DFT results

crystal, space group, system, functional, remark, result
SnNa2Te3, No. 36, -, PBEsol, doubtful, electron effective mass 1.55 m0
Hf2RuPdP2, P-4m2, -, PET-OMat-S (machine-learned potential), -, elastic tensor component C44 67.63 GPa; polycrystalline Poisson's ratio ν (Hill average) 0.334; longitudinal sound velocity vl (polycrystalline) 4.678 km/s; aggregate shear-wave velocity VS 2.333 km/s; Debye temperature (elastic) 298.1 K
AlGaInScS6, No. 146, -, PBEsol, -, elastic tensor component C33 109.6 GPa; elastic tensor component C44 24.23 GPa; polycrystalline Poisson's ratio ν (Hill average) 0.310; longitudinal sound velocity vl (polycrystalline) 5.323 km/s; aggregate shear-wave velocity VS 2.791 km/s; Debye temperature (elastic) 345.8 K
Zn2Ir4TiHf, No. 119, -1.6% biaxial strain in the (001) plane, PBEsol, -, calculated band gap 0.0 eV